Formula, Symmetry, Theory, Remark, Result
triclinic Ba₂Ca₂GaSn, P-1, r2SCAN+SOC, doubtful: it includes the strain energy of another functional's geometry, enthalpy of formation -0.43 eV/atom
Ca2Co3Ag, R-3m, PBEsol+DMFT, -, largest long-lived d-shell local moment in the paramagnetic state 0.983 Bohr magnetons; largest instantaneous d-shell magnetic moment 1.604 Bohr magnetons; quasiparticle mass renormalisation 3.598
monoclinic InAl₄Sb₄As, Cm, DFT-HSE06, -, computed lowest direct bandgap 1.547 eV
rhombohedral Ge₃C, R-3m, PET-OMat-S (machine-learned potential), -, bulk modulus K 82 GPa